DFT results

Within HISS+SOC, a (100)-oriented surface of tetragonal KHBr2 (space group I4/mcm) (10.9 Å film) (remark: doubtful: it includes the strain energy of another functional's geometry) is found to have a surface energy of 0.08 J/m2.
A (10-10)-oriented surface of hexagonal BaCu2In (space group P63/mmc) (11.7 Å film) was studied in PBEsol, where its surface energy equals 1.00 J/m2.
A (11-20)-oriented surface of trigonal Pt2PdNi3 (space group P3m1) (8.0 Å film) was studied in WC (remark: doubtful: it includes the strain energy of another functional's geometry), where its surface energy equals 2.39 J/m2.
A (11-20)-oriented surface of trigonal Co3CuAl2 (space group P3m1) (5.2 Å film) was studied in EAM (force field), where its surface energy equals 1.69 J/m2.
A (11-20)-oriented surface of rhombohedral Na4CdAs2 (space group R-3m) (10.2 Å film) was studied in r2SCAN, where its surface energy equals 0.39 J/m2.
Within PBEsol, a (11-20)-oriented surface of trigonal YCu2As2 (space group P-3m1) (8.1 Å film) is found to have a surface energy of 1.02 J/m2.
Within PBEsol, the (100) surface of Mg4Ag3 (space group I4/mmm) (6.6 Å film) is found to have a surface energy of 1.08 J/m2.
Within HSE06, a (100)-oriented surface of orthorhombic SrMgSn (space group Pnma) (8.1 Å film) (remark: doubtful: it includes the strain energy of another functional's geometry) is found to have a surface energy of 0.97 J/m2.
A (110)-oriented surface of tetragonal Rb4HfTe4 (space group I-42m) (10.5 Å film) was studied in PET-MAD-S 1.6 (machine-learned potential), where its surface energy equals 0.25 J/m2.
A (100)-oriented surface of tetragonal MnRh2Sb (space group I4/mmm) (8.2 Å film) was studied in BLYP (remark: doubtful: it includes the strain energy of another functional's geometry), where its surface energy equals 0.79 J/m2.
A (10-11)-oriented surface of trigonal Mg2ScPd2 (space group P-3m1) (12.7 Å film) was studied in r2SCAN+SOC (remark: doubtful: it includes the strain energy of another functional's geometry), where its surface energy equals 1.10 J/m2.
A (110)-oriented surface of cubic Mn3Co (space group Fm-3m) (7.9 Å film) was studied in MEAM (force field), where its surface energy equals 1.50 J/m2.
Within BEEF-vdW, the (101) surface of RhCo (space group P4/mmm) (10.5 Å film) is found to have a surface energy of 1.86 J/m2.
Within rMS-RPBEl, the (101) surface of AuAl (space group P4/nmm) (8.8 Å film) (remark: doubtful: it includes the strain energy of another functional's geometry) is found to have a surface energy of 1.16 J/m2.
A (001)-oriented surface of monoclinic ZrTe2 (space group C2/m) (14.5 Å film) was studied in HSE06 (remark: doubtful: it includes the strain energy of another functional's geometry), where its surface energy equals 0.98 J/m2.
Within HSE06, a (110)-oriented surface of tetragonal Y2IrIn (space group P4/mmm) (9.7 Å film) (remark: doubtful: it includes the strain energy of another functional's geometry) is found to have a surface energy of 1.03 J/m2.